DFT results

protolytic elimination of HN(CH3)2 from SiH3N(CH3)2 + HCl to form SiH3Cl in the gas phase by CCSD(T)//ωB97X-D3(BJ) (remark: the same calculation in ωB97M-V missed its lab check on activation energies) -> ΔH‡(298 K) relative to separated reactants on the singlet surface -21.3 kJ mol⁻¹